Computed values

orthorhombic HfTi2Au2NiAl3 [Amm2], constrained to the HfTi2Rh2NiAl3 lattice | HSE06 | density of states within about 0.2 eV of the Fermi level: 0.385 states/eV per atom
trigonal WZr2S3Se3 [P3m1] | LDA | density of states within about 0.2 eV of the Fermi level: 0.255 states/eV per atom
tetragonal CaAg2GeSi [I4mm] | r2SCAN | density of states within about 0.2 eV of the Fermi level: 0.274 states/eV per atom | Drude plasma energy (mean over directions): 5.446 eV | Drude plasma energy (in the basal plane): 5.035 eV | Drude plasma energy (along c): 6.188 eV | resistivity times mean free path, ρλ (mean over directions): 15.48 10⁻¹⁶ Ω m² | resistivity times mean free path, ρλ (in the basal plane): 18.17 10⁻¹⁶ Ω m²
Cd2Fe3Si [R-3m], +0.8% biaxial strain in the (0001) plane | LDA | density of states within about 0.2 eV of the Fermi level: 0.802 states/eV per atom | spin polarisation near the Fermi level: -51.73 % | largest spin moment on one atom: 1.778 μB | energy relative to the unstrained cell: 1.369 meV/atom | mean in-plane stress, positive in tension: 2.252 GPa
hexagonal Sr2NiCuSb2 [P-6m2], under biaxial strain of -1.2% in the (0001) plane | TASK | density of states within about 0.2 eV of the Fermi level: 0.441 states/eV per atom
tetragonal Zr5TiSi4 [P4/m] | r2SCAN | density of states within about 0.2 eV of the Fermi level: 0.792 states/eV per atom
hexagonal VNbC2 [P-6m2] | LDA | density of states within about 0.2 eV of the Fermi level: 0.575 states/eV per atom | mean Fermi velocity: 4.485 10⁵ m/s
Ga5PBi2Sb2 [R3m] | HSE06 | density of states within about 0.2 eV of the Fermi level: 0.029 states/eV per atom